Simulation summary

Within r²SCAN, the hydrogen-yttrium pair (H_i–Y_Al) in sapphire (aluminium oxide) (ground-state structure at each charge state q) (remark: not checked against measurements) is found to have a lowest diagonal component of the elastic dipole tensor in its principal axes, for charge state +1 and a Fermi level at the valence band edge (positive if it swells the crystal) of 22.7 eV, an elastic dipole P_mid (intermediate eigenvalue, positive for outward expansion of the crystal), charge +1, E_F = VBM of 25.0 eV and a largest principal value of the elastic dipole tensor in charge state +1 with the Fermi level at the VBM (positive for lattice expansion) of 29.6 eV.
The silicon-scandium pair (Si_Hf–Sc_Hf) in hafnium dioxide in No. 29 (ground-state structure at each charge state q) was studied in DD-r2SCAN (remark: not checked against measurements), where its lowest diagonal component of the elastic dipole tensor in its principal axes, for charge state -1 and a Fermi level at the valence band edge (positive if it swells the crystal) equals -16.7 eV, its elastic dipole P_mid (intermediate eigenvalue, positive for outward expansion of the crystal), charge -1, E_F = VBM equals 1.5 eV and its largest principal value of the elastic dipole tensor in charge state -1 with the Fermi level at the VBM (positive for lattice expansion) equals 7.2 eV.
Al on Sc's site next to a vacancy of O in cubic Sc2O3 in Ia-3 (in its lowest form at each charge) was studied in HSE (remark: not checked against measurements), where its algebraically smallest eigenvalue of P_ij, the elastic dipole tensor, in the 0 charge state (positive if the crystal expands) equals -10.3 eV, its intermediate eigenvalue of the elastic dipole tensor in charge state 0 (positive for lattice expansion) equals -8.1 eV and its largest principal value of the elastic dipole tensor in charge state 0 (positive for lattice expansion) equals -7.5 eV.
Within DD-r2SCAN, the vacancy-aluminum pair (V_Si–Al_Si) in silicon (ground-state structure at each charge state q) (remark: the spin is unsure) is found to have a lowest diagonal component of the elastic dipole tensor in its principal axes, for charge state -1 and a Fermi level at the valence band edge (positive if it swells the crystal) of -23.9 eV, an elastic dipole P_mid (intermediate eigenvalue, positive for outward expansion of the crystal), charge -1, E_F = VBM of -6.5 eV and a largest principal value of the elastic dipole tensor in charge state -1 with the Fermi level at the VBM (positive for lattice expansion) of -6.5 eV.
Within DD-r2SCAN, the tin-beryllium pair (Sn_Ga–Be_Ga) in gallium(III) arsenide (ground-state structure at each charge state q) is found to have an algebraically smallest eigenvalue of P_ij, the elastic dipole tensor, in the 0 charge state (positive if the crystal expands) of -0.7 eV, an intermediate eigenvalue of the elastic dipole tensor in charge state 0 (positive for lattice expansion) of -0.7 eV and a largest principal value of the elastic dipole tensor in charge state 0 (positive for lattice expansion) of -0.6 eV.
N on Se's site next to a vacancy of Se in zinc-blende ZnSe in F-43m (in its lowest form at each charge) was studied in HSE (remark: not checked against measurements), where its lowest diagonal component of the elastic dipole tensor in its principal axes, for charge state +1 and a Fermi level at the valence band edge (positive if it swells the crystal) equals -4.7 eV, its elastic dipole P_mid (intermediate eigenvalue, positive for outward expansion of the crystal), charge +1, E_F = VBM equals -4.6 eV and its largest principal value of the elastic dipole tensor in charge state +1 with the Fermi level at the VBM (positive for lattice expansion) equals -1.4 eV.
Within DD-r2SCAN, the magnesium-beryllium pair (Mg_Ga–Be_Ga) in β-gallia in No. 12 (ground-state structure at each charge state q) (remark: not checked against measurements) is found to have an algebraically smallest eigenvalue of P_ij, the elastic dipole tensor, in the 0 charge state (positive if the crystal expands) of -1.9 eV, an intermediate eigenvalue of the elastic dipole tensor in charge state 0 (positive for lattice expansion) of 0.2 eV and a largest principal value of the elastic dipole tensor in charge state 0 (positive for lattice expansion) of 2.7 eV.
The sodium-carbon pair (Na_i–C_Si) in low quartz (silicon dioxide) (ground-state structure at each charge state q) was studied in DD-r2SCAN (remark: the pair may not be bound; the supercell may bias an open shell's anisotropy; not checked against measurements), where its lowest diagonal component of the elastic dipole tensor in its principal axes, for charge state +2 and a Fermi level at the valence band edge (positive if it swells the crystal) equals -7.4 eV, its elastic dipole P_mid (intermediate eigenvalue, positive for outward expansion of the crystal), charge +2, E_F = VBM equals -3.1 eV and its largest principal value of the elastic dipole tensor in charge state +2 with the Fermi level at the VBM (positive for lattice expansion) equals 7.7 eV.
Within HSE, the phosphorus-lanthanum pair (P_Si–La_Hf) in hafnium orthosilicate in No. 141 (ground-state structure at each charge state q) (remark: not checked against measurements) is found to have a lowest diagonal component of the elastic dipole tensor in its principal axes, for charge state -2 and a Fermi level at the valence band edge (positive if it swells the crystal) of 29.1 eV, an elastic dipole P_mid (intermediate eigenvalue, positive for outward expansion of the crystal), charge -2, E_F = VBM of 32.9 eV and a largest principal value of the elastic dipole tensor in charge state -2 with the Fermi level at the VBM (positive for lattice expansion) of 41.7 eV.
Vanadium on the silicon site neighboring sulfur on the carbon site in 4H-silicon carbide (ground-state structure at each charge state q) was studied in HSE (remark: not checked against measurements), where its lowest diagonal component of the elastic dipole tensor in its principal axes, for charge state +1 and a Fermi level at the valence band edge (positive if it swells the crystal) equals 7.5 eV, its elastic dipole P_mid (intermediate eigenvalue, positive for outward expansion of the crystal), charge +1, E_F = VBM equals 24.6 eV and its largest principal value of the elastic dipole tensor in charge state +1 with the Fermi level at the VBM (positive for lattice expansion) equals 24.6 eV.
Silver on the zinc site (Ag_Zn) in sphalerite (zinc(II) sulfide) (ground-state structure at each charge state q) was studied in r²SCAN (remark: not checked against measurements), where its lowest diagonal component of the elastic dipole tensor in its principal axes, for charge state +1 and a Fermi level at the valence band edge (positive if it swells the crystal) equals 2.6 eV, its elastic dipole P_mid (intermediate eigenvalue, positive for outward expansion of the crystal), charge +1, E_F = VBM equals 2.6 eV and its largest principal value of the elastic dipole tensor in charge state +1 with the Fermi level at the VBM (positive for lattice expansion) equals 5.5 eV.
Fe on Ga's site next to Sn on Ga's site in wurtzite GaN in P63mc (in its lowest form at each charge) was studied in DD-r2SCAN (remark: not checked against measurements), where its lowest diagonal component of the elastic dipole tensor in its principal axes, for charge state +1 and a Fermi level at the valence band edge (positive if it swells the crystal) equals 7.4 eV, its elastic dipole P_mid (intermediate eigenvalue, positive for outward expansion of the crystal), charge +1, E_F = VBM equals 11.4 eV and its largest principal value of the elastic dipole tensor in charge state +1 with the Fermi level at the VBM (positive for lattice expansion) equals 11.5 eV.
Li on Al's site next to Mg on Al's site in wurtzite AlN in P63mc (in its lowest form at each charge) was studied in HSE (remark: not checked against measurements), where its lowest diagonal component of the elastic dipole tensor in its principal axes, for charge state -1 and a Fermi level at the valence band edge (positive if it swells the crystal) equals 2.5 eV, its elastic dipole P_mid (intermediate eigenvalue, positive for outward expansion of the crystal), charge -1, E_F = VBM equals 16.3 eV and its largest principal value of the elastic dipole tensor in charge state -1 with the Fermi level at the VBM (positive for lattice expansion) equals 19.6 eV.
Within r²SCAN, vanadium on the yttrium site in cubic yttrium(III) oxide in No. 206 (ground-state structure at each charge state q) (remark: the supercell may bias an open shell's anisotropy; not checked against measurements) is found to have a lowest diagonal component of the elastic dipole tensor in its principal axes, for charge state +1 and a Fermi level at the valence band edge (positive if it swells the crystal) of -14.5 eV, an elastic dipole P_mid (intermediate eigenvalue, positive for outward expansion of the crystal), charge +1, E_F = VBM of -13.1 eV and a largest principal value of the elastic dipole tensor in charge state +1 with the Fermi level at the VBM (positive for lattice expansion) of -12.5 eV.
Within r²SCAN, the yttrium-yttrium pair (Y_La–Y_La) in A-type lanthanum(III) oxide (ground-state structure at each charge state q) (remark: not checked against measurements) is found to have an algebraically smallest eigenvalue of P_ij, the elastic dipole tensor, in the 0 charge state (positive if the crystal expands) of -12.7 eV, an intermediate eigenvalue of the elastic dipole tensor in charge state 0 (positive for lattice expansion) of -12.7 eV and a largest principal value of the elastic dipole tensor in charge state 0 (positive for lattice expansion) of -8.8 eV.
The carbon-carbon pair (C_O–C_O) in HZO in No. 7 (chemically ordered alloy, most stable configuration at every charge state) was studied in r²SCAN (remark: not checked against measurements), where its algebraically smallest eigenvalue of P_ij, the elastic dipole tensor, in the 0 charge state (positive if the crystal expands) equals -4.6 eV, its intermediate eigenvalue of the elastic dipole tensor in charge state 0 (positive for lattice expansion) equals 11.9 eV and its largest principal value of the elastic dipole tensor in charge state 0 (positive for lattice expansion) equals 23.0 eV.